Simulation summary

r²SCAN predicts that oxygen vacancy with 2 incorporated hydrogen atoms near the interface of amorphous HfO$_2$ on amorphous InGa$_3$Zn$_2$O$_8$ (6.3 Å into the a-InGa$_3$Zn$_2$O$_8$ from interface 1) (remark: one site in one model; a nearby site is lower; a lower state of another sort isn't counted; a lower structure may be missing; the passivant doesn't stay bonded at the defect; the defect moves or rebonds away from this site; includes a wider rearrangement of the stack; not checked against measurements) has a binding energy of 2 H relative to free atoms (positive = bound), with the Fermi level at the valence band maximum of amorphous InGa$_3$Zn$_2$O$_8$ of 9.41 eV and a passivation energy gain relative to 2 free H atoms (positive = bound), for a midgap Fermi level in a-InGa$_3$Zn$_2$O$_8$ of 7.70 eV.
r²SCAN predicts that oxygen vacancy with 2 incorporated hydrogen atoms near the interface of amorphous Al$_2$O$_3$ on amorphous InGaZn$_4$O$_7$ (1.9 Å into the a-Al$_2$O$_3$ from interface 1) (remark: one site in one model; a lower structure may be missing; the passivant doesn't stay bonded at the defect; its depth differs with its charge; not checked against measurements) has a binding energy of 2 H relative to free atoms (positive = bound), with the Fermi level at the valence band maximum of amorphous InGaZn$_4$O$_7$ of 7.44 eV, a passivation energy gain relative to 2 free H atoms (positive = bound), for a midgap Fermi level in a-InGaZn$_4$O$_7$ of 6.12 eV and a binding energy of 2 H relative to free atoms (positive = bound), with the Fermi level at the conduction band minimum of amorphous InGaZn$_4$O$_7$ of 4.80 eV.
HSE gives an O vacancy with added 2 H near the interface of amorphous Al2O3 on amorphous InGa3Zn2O8 (0.4 Å into the amorphous Al2O3 from interface 2) (remark: one site in one model; includes a wider rearrangement of the stack; a lower structure may be missing; the passivant doesn't stay bonded at the defect; an unsure charge correction; not checked against measurements) a binding energy of 2 H relative to free atoms (positive = bound), with the Fermi level at the valence band maximum of amorphous InGa$_3$Zn$_2$O$_8$ of 10.32 eV and a passivation energy gain relative to 2 free H atoms (positive = bound), for a midgap Fermi level in a-InGa$_3$Zn$_2$O$_8$ of 7.46 eV.
r²SCAN predicts that a near-interface O vacancy with 2 incorporated H atoms in an amorphous Al$_2$O$_3$/bixbyite In$_2$O$_3$(001) stack (0.1 Å into the a-Al$_2$O$_3$ from interface 1) (remark: one site in one model; a nearby site is lower; a lower state of another sort isn't counted; a lower structure may be missing; the passivant doesn't stay bonded at the defect; its depth differs with its charge; not checked against measurements) has an energy released on binding 2 free H atoms at constant charge +2 of 5.36 eV.
r²SCAN gives oxygen vacancy with 2 incorporated hydrogen atoms near the interface of amorphous Al$_2$O$_3$ on amorphous InGaZnO$_4$ (6.6 Å into the a-InGaZnO$_4$ from interface 2) (remark: one site in one model; a lower structure may be missing; the passivant doesn't stay bonded at the defect; a nearby site is lower; a lower state of another sort isn't counted; an unsure charge correction; not checked against measurements) a binding energy of 2 H relative to free atoms (positive = bound), with the Fermi level at the valence band maximum of amorphous InGaZnO$_4$ of 8.95 eV, a passivation energy gain relative to 2 free H atoms (positive = bound), for a midgap Fermi level in a-InGaZnO$_4$ of 7.44 eV and a binding energy of 2 H relative to free atoms (positive = bound), with the Fermi level at the conduction band minimum of amorphous InGaZnO$_4$ of 5.93 eV.
HSE predicts that an O-vacancy defect with 2 added H near the interface of amorphous SiO$_2$ on amorphous InGaZnO$_4$, model 2 (1.3 Å into the a-InGaZnO$_4$ from interface 2) (remark: one site in one model; not checked against measurements) has an energy released on binding 2 free H atoms at constant charge 0 of 4.24 eV.
r²SCAN predicts that oxygen vacancy with 2 incorporated hydrogen atoms near the interface of amorphous Al$_2$O$_3$ on amorphous In$_3$GaZn$_2$O$_8$ (5.2 Å into the a-Al$_2$O$_3$ from interface 1) (remark: one site in one model; a nearby site is lower; a lower state of another sort isn't counted; a lower structure may be missing; not checked against measurements) has an energy released on binding 2 free H atoms at constant charge +2 of 5.43 eV and a binding energy of 2 H relative to free atoms (positive = bound), with the Fermi level at the conduction band minimum of amorphous In$_3$GaZn$_2$O$_8$ of 5.43 eV.
r²SCAN predicts that oxygen vacancy with 2 incorporated hydrogen atoms near the interface of amorphous HfO$_2$ on amorphous In$_3$GaZn$_2$O$_8$ (0.1 Å into the a-HfO$_2$ from interface 1) (remark: one site in one model; a lower structure may be missing; the passivant doesn't stay bonded at the defect; not checked against measurements) has an energy released on binding 2 free H atoms at constant charge +2 of 4.97 eV.
HSE gives an O vacancy with added 2 H near the interface of amorphous HfO2 on amorphous In2O3 (0.0 Å into the amorphous HfO2 from interface 1) (remark: one site in one model; a lower structure may be missing; not checked against measurements) an energy released on binding 2 free H atoms at constant charge +2 of 5.38 eV.